Computed values

InGaO3 [R3c], neutral hydrogen interstitial defect (H_i), 40-atom cell, from the pure elements by r²SCAN -> E_f 1.69 eV
PbGeSi4 [P3m1], neutral missing silicon atom (v_Si) (site 1 of 4), 24-atom cell, from the pure elements by PBE -> E_f 2.02 eV
PbCdPF [P4/nmm], neutral lead on the phosphorus site (Pb_P), 32-atom cell, from the pure elements by r2SCAN+rVV10 -> E_f 1.32 eV
WMoS3Se [P3m1], neutral missing sulfur atom (v_S) (site 2 of 3), 24-atom cell, from the pure elements by LDA (remark: doubtful: it includes the strain energy of another functional's geometry) -> E_f 3.51 eV
LiAu2 [P-3m1], neutral Li interstitial, under +1.2% of biaxial strain in the (0001) plane ({111} on the underlying cubic axes), 27-atom cell, Li-rich by PET-OMAD-S (machine-learned potential) -> E_f 0.91 eV
HfSeTe, neutral missing tellurium atom (v_Te) in a sheet, under +2% of biaxial strain in its plane, 36-atom cell, from the pure elements by MACE-MPA-0 (machine-learned potential) -> E_f 1.81 eV
InGa5As5Sb [P3m1], neutral As-on-Ga antisite (site 5 of 5), 36-atom cell, from the pure elements by PBE (remark: doubtful: it includes the strain energy of another functional's geometry) -> E_f 1.86 eV
Ca3PI3 [Pm-3m], neutral missing iodine atom (v_I), 28-atom cell, from the pure elements by r²SCAN (remark: doubtful: it includes the strain energy of another functional's geometry) -> E_f 3.76 eV
Mg3CdZn4O8 [Pm], neutral missing oxygen atom (v_O) (site 4 of 6), 32-atom cell, from the pure elements by PBE -> E_f 3.54 eV
stannite copper zinc tin sulfide, neutral copper on the tin site (Cu_Sn), 32-atom cell, from the pure elements by PBEsol -> E_f 1.25 eV
SnSiO4 [P-42_1m], neutral missing oxygen atom (v_O) (3-fold site), 24-atom cell, from the pure elements by PBE (remark: doubtful: it includes the strain energy of another functional's geometry) -> E_f 3.62 eV
dicalcium germanide [I4/mmm], neutral germanium self-interstitial (Ge_i), under +1.5% of biaxial strain in the (001) plane, 24-atom cell, Ca-rich by PET-OMat-S+D3(BJ) (machine-learned potential) -> E_f 1.77 eV
TiWN [P31m], neutral tungsten on the titanium site (W_Ti), 27-atom cell, from the pure elements by PBE -> E_f 2.30 eV
SiGe7 [Cmm2], neutral silicon on the germanium site (Si_Ge) (site 2 of 4), under -1% of biaxial strain in the (110) plane, 32-atom cell, Si-rich by PBE (remark: doubtful: it includes the strain energy of another functional's geometry) -> E_f 0.00 eV
Zn2SnGeO6 [R3], neutral missing germanium atom (v_Ge), 40-atom cell, from the pure elements by PBEsol (remark: doubtful: it includes the strain energy of another functional's geometry) -> E_f 9.37 eV
Ge3Si [R-3m], neutral germanium on the silicon site (Ge_Si), 32-atom cell, Si-rich by PBE -> E_f -0.06 eV
lithium metaaluminate [P4_12_12], neutral missing oxygen atom (v_O), 32-atom cell, from the pure elements by PBEsol -> E_f 6.34 eV
Si7Ge [Cm], neutral Ge vacancy, 32-atom cell, Ge-rich by r²SCAN (remark: doubtful: the cell, or its vacuum, may be too small for this result) -> E_f 3.04 eV
Ru2ZnGe [P4/mmm], neutral oxygen interstitial defect (O_i), 32-atom cell, from the pure elements by SevenNet-l3i5 (machine-learned potential) -> E_f -0.48 eV
rutile-type rhodium(IV) oxide, neutral missing rhodium atom (v_Rh), 24-atom cell, O-rich by PBEsol -> E_f 2.30 eV
Zr2GeSiO8 [I-4], neutral germanium on the zirconium site (Ge_Zr) (site 2 of 2), 24-atom cell, from the pure elements by PBE -> E_f 8.30 eV
wurtzite carborundum, neutral missing silicon atom (v_Si), 48-atom cell, C-rich by LDA (remark: doubtful: it includes the strain energy of another functional's geometry) -> E_f 8.02 eV
GaAl3O6 [R3], neutral missing aluminum atom (v_Al) (site 3 of 3), 40-atom cell, from the pure elements by PBE+D4 (remark: doubtful: it includes the strain energy of another functional's geometry) -> E_f 12.19 eV
Li2NbSbO6 [R3], neutral Nb vacancy, 40-atom cell, from the pure elements by MACE-MPA-0+D3(BJ) (machine-learned potential) -> E_f 16.25 eV
Nb3Ir [Pm-3n], neutral Ir vacancy, 32-atom cell, Ir-rich by TPSS (remark: doubtful: it includes the strain energy of another functional's geometry) -> E_f 5.29 eV
rock-salt lead(II) selenide, neutral lithium interstitial defect (Li_i), 32-atom cell, from the pure elements by AM05 (remark: doubtful: it includes the strain energy of another functional's geometry) -> E_f -0.20 eV
antifluorite Li2S [Fm-3m], neutral S vacancy, 48-atom cell, S-rich by PBEsol -> E_f 4.70 eV
germanium, neutral monovacancy (v_Ge), 32-atom cell, from the pure elements by PBEsol (remark: doubtful) -> E_f 2.64 eV [lab value: Ge (Fd-3m): vacancy formation energy 192.9 kJ/mol, or 1.999 eV]
Si5C2Ge3 [R3m], neutral C vacancy (site 2 of 2), 30-atom cell, from the pure elements by PET-OMat-S (machine-learned potential) -> E_f -1.02 eV
Sn4SiGe3 [Pm], neutral missing germanium atom (v_Ge) (site 3 of 3), 32-atom cell, from the pure elements by PBE (remark: doubtful: it includes the strain energy of another functional's geometry) -> E_f 1.21 eV
LiAl5O8 [Pmna], neutral O vacancy (site 2 of 3), 28-atom cell, from the pure elements by PBE (remark: doubtful: it includes the strain energy of another functional's geometry) -> E_f 6.54 eV
W2SSe3 [P3m1], neutral sulfur on the selenium site (S_Se) (site 3 of 3), 24-atom cell, from the pure elements by PET-OMAD-S+D3(BJ) (machine-learned potential) -> E_f -0.66 eV